Simulation summary

When gaseous FeCl(CO)2⁺ (quintet, cation of: dicarbonylchloroiron) is calculated with ωB97X-D3(BJ), the Fe–Cl interatomic distance is 2.086 Å, the Fe–C distance (center to ligand) is 2.137 Å, the carbon–iron–carbon angle is 131 degrees and the θ(C–Fe–Cl) is 114 degrees.

We ran r2SCAN with HSE06 band edges on nitrogen incorporated on the oxygen sublattice in polar orthorhombic hafnium(IV) oxide (Pca2_1) (substitutional site 4a, first coordination shell 3 × Hf and 1 × O, average site-to-neighbour distance 2.21 Å) (remark: a further charge may be stable; a charge may not be stable; the carriers may be the host's own; this method missed its lab check) and found that its highest thermodynamically stable charge state is 5 e.